Simulation summary

[PBE0-D3(BJ)/SMD//B3LYP-D4 with no outer waters] aqueous conversion of [TiO(C2H4NO2)(OH)2(H2O)]⁻ (distorted octahedral, singlet, ligand bound by 1 amine N and 1 carboxyl O) to [Ti(C2H4NO2)(OH)4]⁻ (octahedral, singlet, ligand bound by 1 amine N and 1 carboxyl O), balanced by liquid water; ligand, in any protonation state: glycinate (remark: not checked against measurements): ΔG° at 25 °C = -1.1 kJ mol⁻¹
[HSE06+D3(BJ)//r2SCAN+rVV10] single oxygen atom supported on bare α-Al₂O₃(0001) (remark: not checked against measurements): adatom adsorption energy E_ads (gas-phase atom as zero, negative if bound) = -1.777 eV